Relaxed structures from a DFT study of S on C's site at the C core of the 90° Shockley partial in SiC (F-43m)

They can include metastable forms and reference structures, such as a clean host or a free molecule. Learned potentials proposed many of the starting structures, and made any amorphous part.

The defect in the dipole's cell (C287SSi288), relaxed in r2SCAN:
576
Lattice="15.0888 -15.1411 0.0158 16.9147 15.1411 -0.0209 0 0 12.3218" pbc="T T T"
Si 17.457 -12.283 0.011
C 12.055 -10.413 0.009
Si 13.837 -9.777 0.009
C 8.451 -7.878 0.018
Si 15.609 -7.255 0.006
C 15.645 -5.366 0.005
C 20.925 -5.383 0.006
Si 22.696 -4.787 0.023
Si 6.615 -4.686 0.014
Si 17.431 -4.737 0.003
C 22.751 -2.901 0.024
C 27.842 -2.913 0.008
C 6.53 -2.798 0.004
C 17.538 -2.849 0.001
Si 2.877 -2.187 0.013
Si 14.034 -2.203 0.002
C 2.614 -0.305 0.031
C 14.293 -0.32 0.004
Si 0.809 0.325 0.003
Si 16.091 0.308 -0.004
Si 6.051 0.365 0.017
C 16.276 2.198 0.002
C 27.267 2.161 0.005
Si 18.086 2.799 0.004
Si 29.043 2.833 -0.007
Si 12.819 2.892 0.003
C 18.17 4.704 0.024
C 23.553 4.684 0.028
C 12.863 4.761 0.008
Si 19.967 5.345 0.012
Si 25.356 5.335 0.003
Si 14.618 5.366 0.013
C 9.335 7.241 -0.003
C 14.601 7.252 0.02
C 20.003 7.253 0.023
Si 11.093 7.853 0.02
Si 21.801 7.898 0.017
C 11.077 9.715 0.048
C 16.354 9.811 0.01
C 21.744 9.799 0.001
Si 12.816 10.361 0.009
Si 18.134 10.426 0.003
C 18.031 12.304 -0.014
Si 14.464 12.917 -0.017
Si 10.913 0.497 0.139
Si 23.545 2.757 0.067
Si 24.519 -2.323 0.17
Si 16.254 7.993 0.252
C 25.054 -0.498 0.606
Si 8.814 0.504 1.166
C 26.588 -0.491 1.316
C 9.413 -2.731 1.448
C 13.051 -12.932 1.546
Si 14.813 -12.293 1.55
C 14.738 -10.405 1.548
C 20.029 -10.367 1.53
Si 16.506 -9.771 1.547
C 11.134 -7.885 1.547
C 16.491 -7.886 1.545
C 21.772 -7.883 1.537
Si 12.933 -7.253 1.548
Si 18.26 -7.252 1.543
C 12.968 -5.353 1.547
C 18.291 -5.371 1.543
C 7.558 -5.294 1.548
Si 20.065 -4.756 1.546
Si 9.375 -4.659 1.509
Si 14.773 -4.731 1.546
C 20.149 -2.873 1.541
C 14.88 -2.84 1.548
Si 11.341 -2.152 1.526
Si 16.697 -2.21 1.541
C 22.17 -0.382 1.49
C 16.939 -0.325 1.529
Si 18.762 0.296 1.503
Si 30.171 0.318 1.511
C 3.259 2.23 1.533
C 13.646 2.218 1.542
C 18.966 2.186 1.538
C 8.447 2.318 1.466
Si 15.422 2.837 1.544
Si 20.803 2.8 1.536
Si 4.981 2.905 1.516
Si 10.198 2.945 1.525
C 15.496 4.734 1.544
C 20.854 4.707 1.545
C 26.245 4.669 1.539
C 10.215 4.794 1.539
Si 6.695 5.401 1.507
Si 11.982 5.376 1.549
C 19.043 9.79 1.537
Si 20.831 10.438 1.539
C 15.364 12.296 1.529
Si 17.109 12.938 1.526
C 16.885 14.825 1.518
Si 11.133 -9.801 1.551
Si 23.54 -7.295 1.551
Si 7.561 -7.227 1.562
C 23.539 -5.446 1.559
Si 25.286 -4.837 1.626
C 3.825 -2.81 1.555
Si 21.922 -2.273 1.554
Si 26.96 -2.327 1.556
Si 5.614 -2.142 1.568
C 5.336 -0.256 1.612
C 11.758 -0.3 1.589
Si 3.48 0.346 1.564
Si 13.503 0.325 1.56
Si 26.269 2.731 1.552
Si 22.663 5.326 1.57
Si 17.276 5.357 1.554
C 11.972 7.242 1.562
C 17.298 7.257 1.573
C 22.684 7.254 1.558
Si 13.717 7.88 1.573
Si 19.083 7.896 1.553
C 13.703 9.757 1.553
Si 15.444 10.422 1.562
C 25.26 -2.994 1.715
C 24.385 2.108 1.657
Si 23.918 0.233 1.87
C 9.092 -0.276 2.893
Si 8.604 -2.103 3.021
C 29.274 -0.328 3.011
Si 21.34 0.266 3.022
Si 27.397 0.27 2.964
Si 7.576 2.946 3.014
C 7.577 4.8 3.042
C 15.714 -12.925 3.088
Si 17.464 -12.285 3.092
C 12.051 -10.42 3.088
C 17.394 -10.402 3.086
Si 13.835 -9.78 3.087
Si 19.148 -9.761 3.08
C 8.45 -7.882 3.098
C 13.825 -7.887 3.086
C 19.13 -7.89 3.082
Si 15.609 -7.257 3.085
Si 20.892 -7.276 3.08
Si 10.243 -7.228 3.084
C 15.647 -5.368 3.084
C 20.901 -5.419 3.085
C 10.262 -5.301 3.071
Si 22.665 -4.846 3.092
Si 12.084 -4.704 3.086
Si 17.432 -4.737 3.084
Si 6.658 -4.634 3.092
C 22.674 -3.02 3.09
C 17.536 -2.852 3.081
C 27.843 -2.897 3.104
C 12.167 -2.806 3.096
C 6.648 -2.668 3.091
Si 2.867 -2.194 3.088
Si 14.026 -2.193 3.091
Si 19.325 -2.229 3.078
C 2.622 -0.305 3.087
C 14.298 -0.31 3.112
C 19.549 -0.342 3.06
Si 0.821 0.327 3.07
Si 10.866 0.346 3.092
Si 16.105 0.318 3.085
C 11.014 2.237 3.06
C 16.287 2.208 3.079
C 21.661 2.156 3.098
C 27.243 2.167 3.065
C 5.82 2.351 3.068
Si 18.087 2.833 3.08
Si 29.032 2.823 3.06
Si 12.788 2.852 3.076
C 12.844 4.734 3.085
C 18.162 4.731 3.08
C 23.55 4.683 3.13
Si 25.356 5.331 3.087
Si 9.338 5.398 3.074
Si 14.613 5.36 3.09
Si 19.959 5.358 3.079
C 14.622 7.244 3.09
C 9.329 7.251 3.084
C 19.983 7.265 3.081
Si 11.092 7.849 3.108
Si 16.384 7.891 3.108
Si 21.779 7.909 3.09
C 11.083 9.701 3.131
C 16.357 9.777 3.083
C 21.766 9.831 3.076
Si 12.813 10.367 3.099
Si 18.122 10.414 3.08
C 18.024 12.299 3.064
Si 14.456 12.93 3.06
Si 6.014 0.501 3.215
Si 23.534 2.759 3.185
Si 24.353 -2.347 3.267
C 23.844 -0.513 3.732
Si 8.106 0.51 4.25
C 22.306 -0.504 4.405
C 26.73 -0.376 4.548
C 8.436 2.32 4.549
C 13.037 -12.934 4.622
Si 14.808 -12.297 4.627
C 14.735 -10.409 4.628
C 20.027 -10.364 4.63
Si 11.152 -9.778 4.629
Si 16.503 -9.774 4.626
C 11.145 -7.872 4.623
C 16.488 -7.888 4.626
C 21.772 -7.882 4.621
Si 18.258 -7.256 4.623
Si 23.539 -7.284 4.638
Si 7.551 -7.231 4.637
Si 12.939 -7.248 4.624
C 12.975 -5.352 4.621
C 18.287 -5.379 4.624
C 23.538 -5.429 4.645
C 7.553 -5.299 4.632
Si 20.059 -4.77 4.623
Si 9.369 -4.662 4.622
Si 14.777 -4.731 4.624
C 20.135 -2.898 4.621
C 3.807 -2.831 4.622
C 14.887 -2.843 4.624
C 9.405 -2.734 4.618
Si 21.904 -2.331 4.612
Si 26.953 -2.267 4.632
Si 16.698 -2.208 4.621
Si 5.577 -2.144 4.627
C 16.94 -0.321 4.622
Si 3.418 0.337 4.646
Si 13.437 0.337 4.647
Si 18.744 0.309 4.604
Si 30.15 0.316 4.57
C 3.252 2.229 4.622
C 13.637 2.221 4.621
C 18.954 2.2 4.617
Si 15.426 2.843 4.618
Si 20.777 2.817 4.621
Si 26.339 2.81 4.637
Si 4.977 2.91 4.62
Si 10.192 2.899 4.598
C 15.494 4.733 4.622
C 20.84 4.722 4.627
C 26.282 4.713 4.621
C 10.213 4.766 4.609
Si 22.652 5.342 4.648
Si 6.695 5.399 4.593
Si 11.981 5.37 4.627
Si 17.274 5.354 4.62
C 11.977 7.237 4.639
C 17.294 7.253 4.62
C 22.671 7.259 4.63
Si 13.734 7.866 4.627
Si 19.079 7.891 4.619
C 13.711 9.745 4.628
C 19.038 9.782 4.613
Si 15.456 10.408 4.616
Si 20.819 10.421 4.614
C 15.363 12.294 4.602
Si 17.107 12.935 4.601
C 16.886 14.827 4.583
Si 25.292 -4.825 4.684
C 25.274 -2.973 4.74
Si 11.298 -2.154 4.651
C 5.162 -0.282 4.681
C 11.576 -0.27 4.694
C 24.558 2.144 4.741
Si 24.985 0.262 4.954
C 7.825 -0.283 5.96
Si 21.513 0.257 6.047
C 10.276 -5.326 6.149
Si 8.323 -2.136 6.092
C 19.637 -0.346 6.101
C 29.357 -0.331 6.125
Si 27.563 0.269 6.081
C 21.693 2.157 6.137
C 5.872 2.256 6.144
Si 7.586 2.933 6.101
C 7.575 4.788 6.127
Si 9.339 5.386 6.147
Si 16.389 7.896 6.134
Si 18.126 10.417 6.146
C 18.029 12.302 6.145
Si 14.462 12.921 6.139
C 15.707 -12.925 6.17
Si 17.457 -12.284 6.171
C 12.055 -10.412 6.171
C 17.393 -10.398 6.168
Si 13.837 -9.776 6.17
Si 19.146 -9.743 6.162
C 8.451 -7.879 6.175
C 13.825 -7.883 6.167
C 19.135 -7.871 6.164
Si 15.609 -7.254 6.167
Si 20.903 -7.256 6.162
Si 10.247 -7.238 6.163
C 15.646 -5.365 6.166
C 20.925 -5.384 6.167
Si 22.695 -4.787 6.184
Si 6.606 -4.692 6.172
Si 12.095 -4.714 6.161
Si 17.432 -4.737 6.163
C 22.75 -2.902 6.186
C 27.84 -2.911 6.167
C 6.527 -2.801 6.165
C 12.197 -2.824 6.161
C 17.539 -2.849 6.161
Si 2.874 -2.192 6.171
Si 14.035 -2.2 6.162
Si 19.336 -2.226 6.153
C 2.613 -0.306 6.192
C 14.295 -0.316 6.164
Si 0.809 0.325 6.164
Si 16.093 0.318 6.154
Si 6.05 0.362 6.176
C 16.279 2.208 6.159
C 27.267 2.161 6.166
C 11.07 2.344 6.153
Si 18.08 2.835 6.15
Si 23.545 2.758 6.227
Si 29.043 2.834 6.154
Si 12.822 2.896 6.161
C 18.156 4.73 6.161
C 23.553 4.684 6.187
C 12.864 4.763 6.167
Si 25.355 5.334 6.163
Si 14.624 5.375 6.157
Si 19.952 5.355 6.169
C 9.331 7.24 6.157
C 14.629 7.254 6.162
C 19.973 7.255 6.161
Si 11.088 7.853 6.176
Si 21.764 7.892 6.162
C 11.074 9.716 6.207
C 16.36 9.781 6.151
C 21.735 9.792 6.157
Si 12.814 10.363 6.162
Si 24.518 -2.322 6.332
Si 10.914 0.498 6.299
C 25.054 -0.498 6.767
Si 8.814 0.504 7.326
C 26.588 -0.491 7.477
C 9.413 -2.731 7.609
C 8.447 2.318 7.626
C 13.051 -12.932 7.707
Si 14.813 -12.293 7.711
C 14.738 -10.405 7.709
C 20.029 -10.367 7.691
Si 11.133 -9.801 7.712
Si 16.506 -9.771 7.708
C 11.134 -7.885 7.707
C 16.491 -7.886 7.706
C 21.772 -7.883 7.699
Si 12.933 -7.253 7.708
Si 18.26 -7.252 7.704
Si 23.54 -7.295 7.712
Si 7.561 -7.226 7.715
C 12.968 -5.353 7.707
C 18.291 -5.371 7.704
C 23.539 -5.446 7.721
C 7.558 -5.294 7.706
Si 20.065 -4.756 7.707
Si 9.375 -4.659 7.668
Si 14.773 -4.731 7.706
C 20.149 -2.873 7.701
C 3.825 -2.809 7.715
C 14.88 -2.84 7.708
Si 21.922 -2.273 7.715
Si 26.96 -2.327 7.715
Si 11.34 -2.152 7.686
Si 16.697 -2.21 7.7
Si 5.614 -2.142 7.727
C 22.17 -0.382 7.651
C 16.939 -0.325 7.685
Si 3.48 0.346 7.723
Si 13.503 0.325 7.72
Si 18.762 0.296 7.655
Si 30.171 0.318 7.671
C 3.259 2.23 7.693
C 13.646 2.218 7.702
C 18.966 2.186 7.681
Si 26.269 2.731 7.713
Si 15.422 2.837 7.699
Si 20.803 2.8 7.692
Si 4.981 2.905 7.676
Si 10.198 2.945 7.685
C 15.496 4.734 7.703
C 20.854 4.708 7.702
C 26.246 4.669 7.699
C 10.215 4.794 7.699
Si 22.663 5.326 7.726
Si 6.695 5.401 7.668
Si 11.982 5.376 7.703
Si 17.276 5.357 7.69
C 11.972 7.242 7.713
C 17.298 7.256 7.67
C 22.684 7.255 7.702
Si 13.717 7.88 7.683
Si 19.083 7.896 7.688
C 13.703 9.757 7.706
C 19.043 9.789 7.695
Si 15.444 10.422 7.672
Si 20.831 10.438 7.692
C 15.364 12.296 7.679
Si 17.109 12.938 7.681
C 16.885 14.825 7.679
Si 25.286 -4.837 7.786
C 5.335 -0.256 7.773
C 11.758 -0.3 7.75
C 24.385 2.108 7.817
C 25.26 -2.994 7.876
Si 23.918 0.233 8.031
Si 16.249 7.987 8.99
C 9.093 -0.276 9.053
Si 27.398 0.269 9.124
C 15.714 -12.925 9.249
C 12.051 -10.42 9.249
C 17.394 -10.402 9.247
Si 13.835 -9.781 9.248
Si 19.148 -9.76 9.241
C 13.825 -7.887 9.247
C 19.13 -7.889 9.243
Si 15.608 -7.257 9.245
Si 20.892 -7.275 9.241
Si 10.244 -7.228 9.243
C 15.646 -5.368 9.245
C 20.902 -5.418 9.246
C 10.262 -5.301 9.231
Si 12.084 -4.705 9.247
Si 17.431 -4.738 9.244
Si 6.667 -4.628 9.25
C 17.535 -2.852 9.241
Si 2.87 -2.189 9.246
Si 19.324 -2.229 9.237
Si 8.606 -2.102 9.181
C 2.622 -0.303 9.248
C 19.547 -0.342 9.216
C 29.275 -0.331 9.171
Si 0.821 0.327 9.231
Si 16.103 0.308 9.243
Si 21.339 0.266 9.182
C 11.012 2.236 9.22
C 16.284 2.198 9.236
C 27.243 2.166 9.226
C 5.821 2.353 9.228
Si 12.785 2.848 9.234
Si 18.093 2.797 9.225
Si 29.032 2.823 9.221
Si 7.577 2.947 9.175
C 12.843 4.733 9.244
C 18.175 4.704 9.217
C 7.578 4.801 9.203
Si 19.974 5.348 9.236
Si 25.356 5.331 9.247
Si 9.339 5.398 9.234
Si 14.607 5.351 9.234
C 14.594 7.241 9.233
C 9.333 7.251 9.244
C 20.014 7.263 9.218
Si 21.815 7.915 9.236
C 16.351 9.807 9.224
C 21.776 9.838 9.232
Si 18.13 10.423 9.224
C 18.026 12.301 9.223
Si 14.458 12.926 9.216
Si 17.464 -12.284 9.253
C 8.45 -7.881 9.255
Si 22.665 -4.846 9.254
C 22.674 -3.02 9.251
C 27.845 -2.9 9.263
C 12.166 -2.807 9.256
C 6.652 -2.663 9.251
Si 14.025 -2.196 9.252
C 14.296 -0.315 9.273
Si 10.865 0.345 9.252
C 21.661 2.156 9.256
Si 23.534 2.759 9.345
C 23.55 4.683 9.288
Si 11.096 7.849 9.263
C 11.086 9.7 9.291
Si 12.816 10.365 9.252
Si 24.353 -2.347 9.429
Si 6.015 0.504 9.374
C 23.843 -0.513 9.893
Si 8.107 0.511 10.41
C 22.305 -0.503 10.566
C 26.731 -0.378 10.709
Si 30.151 0.314 10.731
C 8.436 2.321 10.71
C 16.887 14.825 10.744
C 13.037 -12.936 10.783
Si 14.808 -12.298 10.788
C 14.734 -10.409 10.789
C 20.028 -10.364 10.791
Si 11.151 -9.779 10.79
Si 16.503 -9.774 10.787
C 11.143 -7.872 10.784
C 16.488 -7.888 10.787
C 21.775 -7.881 10.782
Si 18.257 -7.256 10.784
Si 23.542 -7.284 10.799
Si 7.56 -7.23 10.798
Si 12.938 -7.248 10.785
C 12.974 -5.353 10.782
C 18.286 -5.378 10.785
C 23.541 -5.429 10.806
C 7.556 -5.297 10.793
Si 20.058 -4.769 10.784
Si 25.295 -4.826 10.845
Si 9.372 -4.661 10.783
Si 14.777 -4.732 10.785
C 20.134 -2.896 10.782
C 3.815 -2.816 10.783
C 14.886 -2.845 10.785
C 9.405 -2.734 10.779
Si 21.904 -2.33 10.773
Si 26.955 -2.269 10.793
Si 11.297 -2.156 10.812
Si 16.697 -2.212 10.782
Si 5.586 -2.134 10.788
C 5.164 -0.276 10.842
C 16.939 -0.325 10.782
Si 3.419 0.339 10.806
Si 13.431 0.326 10.808
Si 18.745 0.301 10.765
C 3.253 2.231 10.782
C 13.626 2.208 10.782
C 18.958 2.191 10.778
Si 15.41 2.805 10.779
Si 20.78 2.809 10.782
Si 26.339 2.81 10.798
Si 4.978 2.911 10.78
Si 10.192 2.9 10.759
C 15.466 4.705 10.783
C 20.844 4.72 10.788
C 26.282 4.713 10.782
C 10.215 4.767 10.77
Si 17.271 5.036 10.78
Si 22.661 5.342 10.809
Si 6.697 5.4 10.754
Si 11.983 5.37 10.788
C 11.98 7.237 10.8
S 17.297 7.252 10.781
C 22.682 7.26 10.791
Si 13.728 7.873 10.788
Si 19.378 7.997 10.781
C 13.712 9.744 10.789
C 19.055 9.815 10.774
Si 15.449 10.412 10.777
Si 20.851 10.449 10.775
C 15.365 12.293 10.763
Si 17.109 12.934 10.762
C 25.276 -2.974 10.901
C 11.573 -0.273 10.856
C 24.557 2.144 10.902
Si 24.986 0.261 11.115
C 7.826 -0.281 12.121
Si 21.512 0.257 12.209
Si 27.564 0.267 12.242
C 15.707 -12.925 12.331
C 17.394 -10.398 12.329
Si 19.146 -9.743 12.323
C 13.824 -7.883 12.328
C 19.135 -7.871 12.324
Si 20.903 -7.256 12.323
Si 10.247 -7.238 12.326
C 10.276 -5.327 12.311
Si 12.094 -4.715 12.323
C 12.196 -2.825 12.322
Si 19.335 -2.227 12.316
Si 8.326 -2.134 12.253
C 19.635 -0.345 12.266
C 29.358 -0.334 12.287
C 21.692 2.157 12.3
C 5.872 2.258 12.305
C 11.068 2.344 12.314
Si 7.587 2.934 12.263
C 7.577 4.789 12.288
Si 9.341 5.386 12.309
